DFT results

Calculations on the Hg_{Ga} defect in ordered In₀.₂Ga₀.₈Sb [I4̄] (1 in every 12 substituted) with LDA (remark: doubtful: it includes the strain energy of another functional's geometry) yield a substitutional energy of 0.81 eV.
Calculations on the Mo_{Cu} defect in chalcopyrite BCuS₂ (1 in every 10 substituted) with MACE-MPA-0 (machine-learned potential) yield a substitutional energy of 2.75 eV.